According to r2SCAN, RbRaVS4 in P2_1/m has a r2SCAN gap without the coupling of 1.83 eV.

At the r²SCAN+U level, CuNi2Ge4O12 in P-1 shows an energy above hull of 160 meV/atom and a density of 5.11 g/cm³.

At the r2SCAN level, SrCa2SnH2 in Cmcm shows an energy of formation of -0.72 eV/atom.

At the r2SCAN level, Sr2AgGeSi2 in Fmmm shows a nearest neighbours (Si–Si) of 2.35 Å, a nearest neighbours (Ge–Si) of 2.43 Å, a nearest neighbours (Ag–Si) of 2.49 Å, a nearest neighbours (Sr–Ge) of 3.31 Å and a nearest neighbours (Sr–Ag) of 3.36 Å.

At the r2SCAN level, La2ScIr4Ge3 in P-4m2 shows a unscreened plasma energy of free electrons of 3.34 eV, a least unscreened plasma energy over polarisations of 3.01 eV, a lowest plasmon of 15.22 eV, a sunlight absorbed by an opaque piece of 51 %, a daylight through a 10 nm film of 28 % and a width of hyperbolic range of 0.00 eV.

According to r2SCAN, Ag5Au4Sb in P-1 has an elastic constant (C24) of -6.9 GPa, an elastic constant (C25) of 4.6 GPa, an elastic constant (C26) of 5.8 GPa, an elastic constant (C34) of -2.3 GPa, an elastic constant (C35) of -11.4 GPa and an elastic constant (C36) of 2.1 GPa.

At the r²SCAN shifted to the HSE06 gap level, Cs2NaAlH6 in R-3m shows an onset of direct absorption at 1 per μm of 4.57 eV, a calculated onset above band gap of 1.01 eV, an onset of direct absorption at 10 per μm of 5.13 eV, a direct absorption at 589 nm of 0.00 per μm and an efficiency of an ideal solar cell 0.5 μm thick by direct absorption of 0.0 %.

At the r2SCAN level, Ir4ZnAl3 in Pmmm (remark: metallic, and in good metals electrons carry most of the heat) shows a bulk over shear modulus of 1.86, a longitudinal sound speed of 5.48 km/s, a transverse sound speed of 3.07 km/s, a mean sound speed of 3.41 km/s, a Debye temperature of 428 K and a minimum lattice thermal conductivity of 1.1 W/(m K).

At the r2SCAN level, Mn4InGeC2 in P-6m2 shows a calculated band gap of 0.00 eV.

According to r²SCAN+rVV10, nickel disulphide in P2_1/c has an electrons per atom (filled shells, Ni 3d) of 8.7, a band centre from the Fermi level (filled shells, Ni 3d) of -2.42 eV, an electrons per atom (filled shells, S 3p) of 4.3 and a band centre from the Fermi level (filled shells, S 3p) of -5.20 eV.

At the r²SCAN+U level, A-site-ordered perovskite EuCu3Mn4O12 shows a site moments (Eu) of -6.14 μB, a site moments (Cu) of -0.67 μB, a site moments (Mn) of 2.83 μB and a site moments (O) of -0.08 μB.

At the r2SCAN level, Y2Zn17 in R-3m shows a mean Bader basin volume (Y) of 16.4 Å³ and a mean Bader basin volume (Zn) of 15.3 Å³.